Calculated properties

## MoF6/SiH3N(CH3)2 thermal ALD of Mo5Si3 (MoF6 dosed first) on Si-terminated Mo5Si3(110), doses: 10 Pa for 2 s then 100 Pa for 10 s, with 5 s purges
a mean-field microkinetic model on optB88-vdW//rev-vdW-DF2 (worse than guessing on published processes) results
remark: this model missed its lab check; some by-products' volatility is assumed; saturation is unsure, as dense layers rebuild the surface; no growth of Mo5Si3; that may be false, as this functional puts deposition too far uphill
net growth per cycle of molybdenum at a deposition temperature of 100 °C: 0.00 atoms/nm²
net growth per cycle of silicon at a deposition temperature of 100 °C: 0.00 atoms/nm²

## thermal bis(ethylbenzene)molybdenum + O3 + H2 three-pulse ALD cycle depositing Mo on Mo(321), doses: 10 Pa for 2 s then 100 Pa for 10 s then 100 Pa for 10 s, with 5 s purges, PhEt: ethylbenzene
a mean-field microkinetic model on optB88-vdW//rev-vdW-DF2 (worse than guessing on published processes) results
remark: this model missed its lab check; every site acts as a step edge in the model; the precursor already loosens a ligand as it lands; the model has no sink for the precursor's carbon, so any that stays limits growth; saturation is unsure, as dense layers rebuild the surface; no growth of Mo, with solid MoO2 favoured; that may be false, as this functional puts deposition too far uphill; the lack of growth may be false, as a ligand can't leave in the model
net growth per cycle of molybdenum at a deposition temperature of 100 °C: 0.00 atoms/nm²
net growth per cycle of molybdenum at a deposition temperature of 200 °C: 0.00 atoms/nm²
net growth per cycle of molybdenum at a deposition temperature of 300 °C: 0.00 atoms/nm²

## thermal ALD of Mo2N on Mo/N-terminated β-Mo2N(001) from Mo(N(CH3)2)4, then NH3, then H2, doses: 10 Pa for 2 s then 100 Pa for 10 s then 100 Pa for 10 s, with 5 s purges
a mean-field microkinetic model on rev-vdW-DF2 (worse than guessing on published processes) results
remark: this model missed its lab check; the model lacks some of a nitride's states, so a lack of growth may be false; the model has no sink for the precursor's carbon, so any that stays limits growth; saturation is unsure, as dense layers rebuild the surface; self-limited growth, off the film's composition, with solid C favoured
net growth per cycle of molybdenum at a deposition temperature of 200 °C: 0.25 atoms/nm²
net growth per cycle of nitrogen at a deposition temperature of 200 °C: 0.25 atoms/nm²
net growth per cycle of molybdenum at a deposition temperature of 300 °C: 0.15 atoms/nm²
net growth per cycle of nitrogen at a deposition temperature of 300 °C: 0.15 atoms/nm²
net growth per cycle of molybdenum at a deposition temperature of 400 °C: 0.17 atoms/nm²
net growth per cycle of nitrogen at a deposition temperature of 400 °C: 0.17 atoms/nm²

## thermal MoOCl4/SiH4/H2 ALD process for MoSi2 on the Si-terminated (10-11) face of hexagonal MoSi2, doses: 10 Pa for 2 s then 100 Pa for 10 s then 100 Pa for 10 s, with 5 s purges
a mean-field microkinetic model on rev-vdW-DF2 (worse than guessing on published processes) results
remark: this model missed its lab check; some by-products' volatility is assumed; whether it grows is reversed if a metal atom can join or leave the film with one halogen; saturation is unsure, as dense layers rebuild the surface; no growth of MoSi2; that may be false, as this functional puts deposition too far uphill; the amount may depend on the film's assumed reach
net growth per cycle of molybdenum at a deposition temperature of 200 °C: 0.00 atoms/nm²
net growth per cycle of silicon at a deposition temperature of 200 °C: 0.00 atoms/nm²
net growth per cycle of molybdenum at a deposition temperature of 300 °C: -0.029 atoms/nm²
net growth per cycle of silicon at a deposition temperature of 300 °C: -0.059 atoms/nm²